harmonic transition-state theory on RPBE//rev-vdW-DF2 run on reaction SiH4* → SiH3* + H* on Si-terminated tetragonal MoSi2(112) precovered with 4.0 N(CH3)2 per nm², supercell area of 1.24 nm² (remark: the saddle has no imaginary mode on a rigid slab; the reactant is unbound in this method, so this means little) finished: log10 of the forward rate coefficient in s⁻¹ at 200 °C = -5.3, log10 of the forward rate coefficient in s⁻¹ at 300 °C = -2.6, log10 of the forward rate coefficient in s⁻¹ at 400 °C = -0.6
HSE06 on r2SCAN geometries run on amorphous Ga-Zn-O with Ga:Zn = 1:5, O atom (bonded to 1 Ga and 2 Zn; to 4 Zn without the defect; 2.62 Å from the defect) at an O vacancy holding one H (charge +1; as H on metal; the missing O was bonded to 2 Ga and 1 Zn; nearest metals Ga at 1.7 Å, Zn at 1.8 Å, Ga at 3.0 Å, Zn at 3.5 Å and Zn at 3.5 Å) (remark: such values missed their lab check; a learned potential made the glass; includes a lasting rearrangement of the glass) finished: nuclear quadrupole coupling constant C_Q of ¹⁷O = 4.72 MHz
binary-encounter-Bethe (BEB) theory on Hartree-Fock orbitals with an ωB97M-V threshold run on gaseous HfF(OH)3, name: fluorotrihydroxohafnium (remark: not checked against measurements; Hartree-Fock's electronic state may differ from DFT's) finished: electron-impact total ionization cross section (TICS) at 100 eV = 9.69 Å², electron-impact total ionization cross section (TICS) at 200 eV = 8.53 Å², electron-impact total ionization cross section (TICS) at 500 eV = 5.44 Å², electron-impact total ionization cross section (TICS) at 1000 eV = 3.41 Å²
ωB97M-V//PBE0-D3(BJ) run on the gas-phase reaction NbCl5 + NH3 → NbCl4(NH2) + HCl (remark: not checked against measurements) finished: reaction enthalpy ΔH_r at T = 298 K = 13.9 kJ/mol, Gibbs free energy of reaction at 298 K and 1 bar = 13 kJ/mol, Gibbs free energy of reaction at 500 K and 1 bar = 12 kJ/mol, Gibbs free energy of reaction at 700 K and 1 bar = 10 kJ/mol